crystal	symmetry	system	theory	remark	energy of cleavage [J m-2]
FeCoTe₄	P2/m, no. 10	nanosheet, 2 layers thick	rVV10	-	0.68
GeI2	P63mc	sheet, 2 layers	r2SCAN+rVV10	-	0.23
LiZnCl3	Cmc21	sheet, 3 layers	rVV10	-	0.25
TeSe2	R-3m	sheet, 2 layers	DFT (LDA)	-	0.26
ordered In₀.₅Ga₀.₅S₀.₅Te₀.₅	P-3m1, no. 164	nanosheet, layer count 1	r2SCAN+D3(BJ)	-	0.28
beta-As₂Te₃	R-3m, no. 166	nanosheet, layer count 1	PET-MAD-S 1.6+D3(BJ) (machine-learned potential)	-	0.38
SbSeO	C2, no. 5	nanosheet, layer count 1	rVV10	-	0.50
ordered W₀.₂Mo₀.₈S₀.₈Se₁.₂	Cm, no. 8	nanosheet, layer count 1	r2SCAN+D3(BJ)	-	0.44
Mg₂Al₂S₃Te₂	P-3m1, no. 164	nanosheet, 2 layers thick	SCAN+rVV10	-	0.21
ordered In₀.₅Ga₀.₅S₀.₅Se₀.₅	P3m1, no. 156	nanosheet, layer count 1	r2SCAN+D3(BJ)-ATM	-	0.21
NiPSe3	C2/m	sheet, 1 layer	rVV10	not the ground state	0.37
La2GeI2	P-3m1	sheet, 1 layer	r2SCAN+rVV10	-	0.20
In₄Ga₂Te₃Se₃	Cm, no. 8	nanosheet, 2 layers thick	rVV10	-	0.36
ordered Hf₀.₅Zr₀.₅S₀.₅Se₁.₅	Cm, no. 8	nanosheet, 2 layers thick	HSE06+D3	-	0.25
Sn2S3Te	C2/m	sheet, 1 layer	r2SCAN+D3(BJ)	-	0.28
Sb₂S₃	P-1, no. 2	nanosheet, layer count 1	HSE06+D3	-	0.21